Computed values

Q: What does HSE06 give for a carbon interstitial defect in monoclinic diarsenic triselenide (space group C2/m, #12) (remark: a lower state may be missing; a charge may not be stable; this method missed its lab check)?
A: The maximum stable charge state, q_max is 4 e.

Task: estimate the HSE06//r2SCAN+rVV10 result for Pd/Si(100)-p(2×2) (single adatom, clean surface with buckled dimers) (remark: the same calculation in r2SCAN+rVV10 missed its lab check on barriers).
Answer: adatom migration barrier for hopping in the most favorable direction 0.410 eV and hopping diffusion barrier E_hop along the next-easiest direction after the easiest 0.466 eV

Task: estimate the ωB97M-V/SMD//B3LYP-D4 result for the aqueous cleavage of the Ge-Ge bond of Ge(GeH3)(OH)2-GeH3 (a cluster model of germanium) by water (helped by F⁻) (microsolvated by 3 additional H2O, c(etchant) = 1 mol/L, direct path without an adduct) (remark: this method missed its lab check; in ωB97M-V/SMD it lies below a neighboring minimum, so is no barrier from that side).
Answer: ΔG of TS2 vs. separated reactants (H transfer, 25 °C) 112.4 kJ/mol

Task: estimate the r2SCAN result for an In atom (bonded to 5 O; 3.85 Å from the defect) at interstitial H (charge -1; as H on metal; nearest metals Zn at 1.7 Å, In at 1.9 Å, In at 2.8 Å, Zn at 3.0 Å and Zn at 3.2 Å) in amorphous InGaZnO_x (In/Ga/Zn molar ratio 3/1/2) (remark: such values missed their lab check, which had only other elements; a learned potential made the glass; usually not the lowest form at this charge; includes a lasting rearrangement of the glass).
Answer: ¹¹⁵In quadrupolar coupling constant C_Q 136 MHz and electric-field-gradient (EFG) asymmetry η 0.79

Q: What does r2SCAN+rVV10 give for the reaction Si-CH3 + HF → Si-F + CH4 of one molecule with one Si-CH3 bond in porous low-k organosilicate glass (SiCOH) with two methyl groups per three Si atoms (simulated as Si27C18O45H54) (avg. over 3 typical bond sites) (remark: barely checked against measurements; the glass is a bond-switching model; probably about 0.2 eV too low, to judge by coupled cluster on molecules)?
A: The TS energy (relative to the isolated molecule and bare glass) is 1.41 eV and the ΔE‡ relative to the molecule's lowest minimum beside the bond is 1.83 eV.

Q: What does PBEsol give for a nitrogen interstitial defect in cubic gold dialuminide (space group Fm-3m, #225) (remark: not checked against measurements)?
A: The formation energy relative to the most stable N site in the extreme Au-rich limit, where a native defect has zero formation energy is 0.00 eV, the formation energy relative to the most stable N site in the extreme Al-rich limit, where a native defect has zero formation energy is 1.08 eV and the relative formation energy of N (most stable site = 0) at chemical potentials midway between the two limits is 0.21 eV.

Q: What does HSE06 (partly with r2SCAN force constants) + T-matrix and Boltzmann transport give for scandium replacing carbon in 3C-carborundum (space group F-43m, #216) (defect charge +3, off-center Sc resembling an interstitial next to a vacancy, scattering by free carriers excluded, 1e20 defects per cm³) (remark: the same calculation in r2SCAN missed its lab check on dopants that give free carriers; the defect's scattering is probably a little low; from a small supercell, whose images affect the defect strongly; rough, as an atom is too loosely held to be harmonic)?
A: The average rate of phonon scattering by defects at 2 THz is 2.4 ns⁻¹, the average rate of phonon scattering by defects at 3 THz is 5.2 ns⁻¹, the average rate of phonon scattering by defects at 4 THz is 68 ns⁻¹, the average rate of phonon scattering by defects at 6 THz is 150 ns⁻¹, the average rate of phonon scattering by defects at 8 THz is 220 ns⁻¹ and the average rate of phonon scattering by defects at 12 THz is 170 ns⁻¹.

Task: estimate the ωB97M(2)//PBE0-D3(BJ) result for the gas-phase reaction Sr(iPr-fmd)2 → Sr(iPr-fmd) + iPr-fmd (iPr-fmd: N,N'-diisopropylformamidinato) (remark: not checked against measurements).
Answer: enthalpy of bond dissociation at 298 K 417.0 kJ/mol